DFT results

## splitting of adsorbed Rh(acac)(CO)2 into Rh(CH3C(O)CHC(CH2)O)(CO)2* and H* on Rh(211) with a preadsorbed Si density of 4.5 per nm², 1.78 nm² cell, acac: acetylacetonate
rev-vdW-DF2 results
r(C···H) of the scissile bond in the transition structure: 1.54 angstrom
imaginary frequency of the transition state (magnitude, rigid slab): 946 cm⁻¹
net adsorbate charge at the transition state from Bader analysis: -1.50 e
zero-point energy contribution to the forward activation barrier: -0.14 eV

## the reaction Mo(PhEt)2* → Mo(cyclo[C(CHCH3)CHCHCHCHCH])(PhEt)* + H* on Mo(321) precovered with 9.0 NH per nm², 1.67 nm² cell, PhEt: ethylbenzene
rev-vdW-DF2 results
remark: the layer rearranges into a higher form than its reference, and a lower one may exist; the search may have missed a lower arrangement of the layer
r(C···H) of the scissile bond in the transition structure: 1.48 angstrom
imaginary frequency of the transition state (magnitude, rigid slab): 836 cm⁻¹
net adsorbate charge at the transition state from Bader analysis: -1.19 e
zero-point energy contribution to the forward activation barrier: -0.27 eV

## surface reaction C2H5(ads) + O(ads) → CH3CH(ads) + OH(ads) on Ir(100)
rev-vdW-DF2 results
r(C···H) of the scissile bond in the transition structure: 1.40 angstrom
forming H-O bond distance at the TS: 1.21 angstrom
imaginary frequency of the transition state (magnitude, rigid slab): 1378 cm⁻¹
net adsorbate charge at the transition state from Bader analysis: -0.69 e
zero-point energy contribution to the forward activation barrier: -0.19 eV